Crystal  Symmetry  Case  Functional  Average DOS within approximately ±0.2 eV of the Fermi level [states/eV per atom]
trigonal Hf3S2SeTe3  No. 157  ultrathin sheet, 2-layer stack  TM  0.172